Computed values

r2SCAN+rVV10 gives HNMe2 adsorbed on bare Ge(100), with buckled dimers (p(2×2)) (coverage 0.78 × 10¹⁴ cm⁻², molecular state) a shortest adsorbate–surface N–Ge distance of 2.10 Å, a largest Δd(C-N) on adsorption of 0.025 Å and a largest Δd(C-H) on adsorption of -0.011 Å.